MgSn2 (space group P-62m), In substituting for Mg, 1 in 12 by AM05 → DOS within ~0.4 eV of EF 0.496 states/eV per atom
Mg2NbIn (space group P4/mmm, no. 123), Cd_{In} center, 1 in 8 by r²SCAN → DOS within ~0.4 eV of EF 0.377 states/eV per atom